DFT results

Within PET-MAD-S 1.6 (machine-learned potential), AsB4N2P in No. 156 is found to have a lowest optical phonon frequency at Γ (imaginary shown as negative) of 139.5 cm-1.
F6FeW in No. 225 was studied in DFT-PBEsol, where its formation energy equals -2.2 eV/atom.
Within MACE-MPA-0 (machine-learned potential), Co3LaPd2 in No. 65 (uniaxial strain ε = -2% along [010]) is found to have a lowest optical phonon frequency at Γ (imaginary shown as negative) of 76.84 cm-1.
Cu2MgSc in No. 225 was studied in DFT (r2SCAN), where its formation energy equals -0.2 eV/atom.